With r²SCAN and HSE06, we obtain for Sr2MnN3 (P-1) a ν of the strongest IR band of 682 cm-1, an IR intensity of the most intense mode of 1974 km/mol, a total integrated IR intensity of 6380 km/mol and a highest LO frequency of the IR-active modes of 852 cm-1.

With r²SCAN+SOC, we obtain for holes in Na2PdSe2 (Cmc21) (remark: The undoped crystal's own electrons and holes change the coefficient by 10 μV/K or more up to 10¹⁹ per cm³ at 900 K, and the second set's often at heavier doping and lower temperature too. Those values, of which some even have their sign reversed, hang on the gap, and on giving electrons and holes the same relaxation time. r2SCAN usually makes a gap too narrow. HSE06 gives these bands a gap of 1.54 eV) a highest power factor normalised by the relaxation time at 300 K of 11 ×10¹⁰ W/(m K² s), a highest power factor normalised by the relaxation time at 600 K of 36 ×10¹⁰ W/(m K² s) and a highest power factor normalised by the relaxation time at 900 K of 52 ×10¹⁰ W/(m K² s).

Calculations on holes in distrontium stannate (Sr2SnO4) (P42/ncm) with r²SCAN+SOC (remark: The holes are so heavy that they may hop rather than move in bands, which the calculation assumes) yield a S (900 K, doping 1e+18 cm⁻³) of 866 uV/K, a S (900 K, doping 1e+19 cm⁻³) of 668 uV/K, a S (900 K, doping 1e+20 cm⁻³) of 469 uV/K and a S (900 K, doping 1e+21 cm⁻³) of 273 uV/K.

With r2SCAN, we obtain for RuIrF6 (R-3) (T/K = 300) an a-axis lattice thermal conductivity of 16 W/mK, a κ_L along b of 16 W/mK and a phonon thermal conductivity parallel to c of 23 W/mK.

Calculations on C5H11KO8S (P21) with r²SCAN+rVV10 and r²SCAN yield an elastic constant C11 of 53.8 GPa, an elastic constant C12 of 20.3 GPa, an elastic constant C13 of 8.5 GPa, an elastic constant C22 of 43.7 GPa, an elastic constant C23 of 15.5 GPa and an elastic constant C33 of 51.8 GPa.

With r²SCAN+rVV10 and r²SCAN, we obtain for W3MoTe2Se6 (P-6m2) (remark: signs depend on the cell's orientation) a piezoelectric stress coefficient e22 of -0.09 C/m².

Calculations on electrons in SrSb2O4 (C2/m) with HSE06+SOC yield a S (900 K, doping 1e+18 cm⁻³) of -766 uV/K, a S (900 K, doping 1e+19 cm⁻³) of -568 uV/K, a S (900 K, doping 1e+20 cm⁻³) of -372 uV/K and a S (900 K, doping 1e+21 cm⁻³) of -193 uV/K.

With PBEsol, we obtain for TaCo3Ga2 (P-3m1) an ω_p for majority-spin electrons of 2.0 eV, a majority-spin density of states at the Fermi level of 0.21 per eV per atom, a λ (majority spin) of 0.27, a transport EPC parameter in the majority spin channel of 0.27, a spin-resolved plasma frequency (minority channel) of 0.10 eV and a N(E_F) for minority spin of 0.011 per eV per atom.

With r2SCAN, we obtain for Ag2ScInO4 (P-3m1) an rms displacement of O along c at 298 K of 0.077 angstrom and an rms thermal displacement of O atoms normal to the c axis at 298 K of 0.082 angstrom.

Calculations on YCrS3 (Pnma) with r2SCAN yield a root-mean-square displacement of Y along one axis at 0 K of 0.041 angstrom, a root-mean-square displacement of Cr along one axis at 0 K of 0.042 angstrom and a root-mean-square displacement of S along one axis at 0 K of 0.050 angstrom.

Calculations on conduction electrons in luzonite Cu3AsS4 with r²SCAN+SOC (remark: The undoped crystal's own electrons and holes change the coefficient by 10 μV/K or more up to 10¹⁹ per cm³ at 300 K, up to 10²⁰ at 600 K and up to 10²⁰ at 900 K, and the second set's often at heavier doping and lower temperature too. Those values, of which some even have their sign reversed, hang on the overlap, and on giving electrons and holes the same relaxation time. r2SCAN can close a real gap. HSE06 gives these bands a gap of 0.72 eV) yield a S (300 K, doping 1e+18 cm⁻³) of 15 uV/K, a S (300 K, doping 1e+19 cm⁻³) of -21 uV/K, a S (300 K, doping 1e+20 cm⁻³) of -90 uV/K and a S (300 K, doping 1e+21 cm⁻³) of -30 uV/K.

With r²SCAN+U and HSE06, we obtain for MgSc2MoO6 (P1) (remark: signs depend on the cell's orientation) a piezoelectric stress coefficient e31 of -0.36 C/m², a piezoelectric stress coefficient e32 of -0.11 C/m², a piezoelectric stress coefficient e33 of -0.59 C/m², a piezoelectric stress coefficient e34 of 0.13 C/m², a piezoelectric stress coefficient e35 of 0.20 C/m² and a piezoelectric stress coefficient e36 of -0.04 C/m².

With r²SCAN+SOC, we obtain for electrons in LiReO2F4 (P-421m) (remark: The electrons are so heavy that they may hop rather than move in bands, which the calculation assumes) a highest power factor normalised by the relaxation time at 300 K of 8.0 ×10¹⁰ W/(m K² s), a highest power factor normalised by the relaxation time at 600 K of 9.1 ×10¹⁰ W/(m K² s) and a highest power factor normalised by the relaxation time at 900 K of 8.8 ×10¹⁰ W/(m K² s).

With r2SCAN, we obtain for MgTiRhAl (F-43m) (T/K = 300) a third-order force as a percentage of the second-order force for classical thermal displacements of 12, a percentage contribution of four-phonon processes to the scattering of heat-carrying phonons of 4 and a wave-like tunneling share of κ_L in percent of 2.

With r2SCAN, we obtain for Li2BaMg(PO4)2 (P-3) (T/K = 300) a lattice thermal conductivity κ_L of an individual 100 nm crystallite along the a axis of 2.6 W/mK, an intragrain lattice thermal conductivity along b for a grain size of 100 nm of 2.6 W/mK and a phonon thermal conductivity in the c direction inside one 100 nm grain of 1.7 W/mK.

With r2SCAN, we obtain for CsNaHfO3 (Cmcm) (T/K = 300) a lattice thermal conductivity κ_L of an individual 100 nm crystallite along the a axis of 2.6 W/mK, an intragrain lattice thermal conductivity along b for a grain size of 100 nm of 1.6 W/mK and a phonon thermal conductivity in the c direction inside one 100 nm grain of 5.0 W/mK.